When Li interstitial migration in β-gallium oxide (1+ charge state) is calculated with RPA+ on HSE06's orbitals (remark: this method missed its lab check), the migration energy barrier in the [0 1 0] direction is 0.35 eV.
We ran DFT (r2SCAN) on the Ga5AuSc3 (0001) surface in P-62m, no. 189 (top layer Sc3Au, then 5 Ga and, on the other side, top layer 5 Ga, then Sc3Au) and found that its mean surface excess energy per unit area is 1.65 J m⁻² and its average of the principal surface stresses (mean of both faces, tension positive) is 2.0 N/m.
We ran DFT (r2SCAN) on the (100) surface of monoclinic wolframite-type CuWO4 in P2/c (ending in half a plane of Cu over O) and found that its isotropic surface stress f (tensile positive) is -2.0 N/m.
We ran hybrid DFT (HSE06) on the O_i-C_N complex in beta-silicon nitride (remark: the host may rearrange around C_N–O_i(-3)) and found that its metastable E(2−/3−) - E_VBM is 3.33 eV and its metastable E_CBM - E(2−/3−) is 2.44 eV.
We ran r2SCAN+rVV10 on the (100) surface of β-SeO2 in Pmc21 (ending in half a plane of SeO over O, from the bulk band edges) and found that its ionization potential (IP) is 7.36 eV.
When the Al4Fe8U (110) surface in I4/mmm, no. 139 (top layer half a layer of Fe, then 2 Al) is calculated with DFT (r2SCAN), the WF is 4.54 eV.
When the Y2Ba3O6 (101) surface in I4/mmm, no. 139 (top layer O, then Y, from the bulk band edges) is calculated with hybrid DFT (HSE06), the ionization potential (IP) is 4.60 eV.
We ran DFT (r2SCAN) on RhCrAs in P-62m, no. 189 and found that its E_f is -0.43 eV per atom.
We ran hybrid DFT (HSE06) on Al_i in aluminum tantalate (AlTaO4) in C2/m, no. 12 and found that its E(3+/2+) - E_VBM is 3.17 eV, its E_CBM - E(3+/2+) is 2.57 eV, its E(2+/+) - E_VBM is 3.87 eV, its E_CBM - E(2+/+) is 1.87 eV, its E(+/−) - E_VBM is 5.15 eV and its E_CBM - E(+/−) is 0.59 eV.
When Sc_Zr in monoclinic zirconia in P21/c, no. 14 is calculated with hybrid DFT (HSE06) (remark: the host may rearrange around Sc_Zr(+1); shallow levels aren't counted), the maximum stable charge is 1 e.
We ran r2SCAN with HSE06 band edges on Cd_Ag in Cu3Ag3P2S8 in P1, no. 1 (Wyckoff site 1a, (x, y, z) = (0.01, 0.47, 0.74), atomic chemical potentials minimizing the defect formation energy) (remark: further charges may be stable) and found that its formation energy with the Fermi level at midgap is 0.96 eV.
When V_As in chalcopyrite AlGaAs2 in I-42d, no. 122 is calculated with r2SCAN with HSE06 band edges (remark: further charges may be stable), the ZPL position for electron capture by a center of charge +1 is 1.04 eV, the lattice reorganization energy λ (e⁻ capture, initial q = +1) is 0.45 eV, the average phonon energy for electron capture in charge state +1 is 16 meV, the S (Huang–Rhys, lower bound) for e⁻ capture at q = +1 is 27.7, the classical ΔEb for nonradiative electron capture at charge +1 is 0.20 eV and the emission peak energy for radiative electron capture in charge state +1 is 0.59 eV.
When a random alloy of Sr0.5Ba0.5Bi2Ta2O9 in I4/mmm is calculated with hybrid DFT (HSE06) (remark: The cell didn't keep the structure that is given, since the atoms of one kind of site moved 0.47 Å together, so its values are those of a distorted form), the computed energy gap is 3.71 eV.
When the (105) surface of Ir4PtAl5 in P4/mmm (ending in Ir4PtAl5 over Ir4PtAl5) is calculated with DFT (r2SCAN), the WF is 5.05 eV.
When the HgCu2SiTe3Se (010) surface in Cm, no. 8 (top layer CuTe, then HgSiTeSe) is calculated with r2SCAN+rVV10, the E_surf is 0.59 J m⁻².
When Mg_Y in spinel ZnY2Se4 is calculated with hybrid DFT (HSE06) (remark: further charges may be stable), the E(0/−) - E_VBM is 0.05 eV and the E_CBM - E(0/−) is 1.01 eV.
When O_i in delta-bismuth triborate is calculated with hybrid DFT (HSE06), the E(2+/0) - E_VBM is 1.50 eV, the E_CBM - E(2+/0) is 3.87 eV, the E(0/−) - E_VBM is 3.53 eV, the E_CBM - E(0/−) is 1.84 eV, the E(−/2−) - E_VBM is 3.64 eV and the E_CBM - E(−/2−) is 1.73 eV.
When the (100) surface of YPd2In in Fm-3m (ending in YIn over 2 Pd and, on the other side, ending in 2 Pd over YIn) is calculated with DFT (r2SCAN), the mean surface excess energy per unit area is 1.40 J m⁻² and the average of the principal surface stresses (mean of both faces, tension positive) is 1.5 N/m.
When the SnHgSe (0001) surface in P3m1, no. 156 (top layer half a layer of Hg, then Sn) is calculated with r2SCAN+rVV10, the WF is 3.37 eV.
When the InCa2LiGe2 (001) surface in Pnma, no. 62 (top layer LiCaGe, then In) is calculated with DFT (r2SCAN), the outward relaxation of surface Li atoms relative to the slab center is 0.05 Å, the outward relaxation of surface Ge atoms relative to the slab center is 0.01 Å and the outward relaxation of surface Ca atoms relative to the slab center is -0.12 Å.
We ran DD-RSH-CAM on Eu_Li in TiTlLi3S4 in P-43m, no. 215 (remark: further charges may be stable) and found that its E(2+/+) - E_VBM is 0.75 eV, its E_CBM - E(2+/+) is 3.85 eV, its E(+/−) - E_VBM is 2.93 eV and its E_CBM - E(+/−) is 1.67 eV.
We ran r2SCAN with HSE06 band edges on Mg_Na in HgNa2O2 in I4/mmm, no. 139 (at the allowed chemical potentials that minimize its formation energy) (remark: further charges may be stable) and found that its defect formation energy of the +1 charge state for EF at the valence band edge is -0.81 eV.
We ran DD-RSH-CAM on interstitial H in ZrSnS3 in Pnma and found that its E(+/−) - E_VBM is 1.39 eV and its E_CBM - E(+/−) is 0.25 eV.
We ran DFT (r2SCAN) on the defect chalcopyrite manganese gallium selenide (100) surface (top layer half a layer of Se, then MnGa2) and found that its occupied surface-state level above the bulk VBM is 0.62 eV and its isotropic surface stress f (tensile positive) is 0.0 N/m.